formula	space group	method	remark	formation energy [eV per atom]
orthorhombic Hf5ZrC3N3	Amm2	LDA	doubtful: it includes the strain energy of another functional's geometry	-1.6
MnNi3Zn2	P-3m1	r²SCAN	-	-0.3